Formula & Space group & Functional & Remark & Lattice constant a [angstrom] & c-axis length [angstrom] \\
\hline
LaFeCo & Imma & r²SCAN & doubtful & 5.081 & 7.276 \\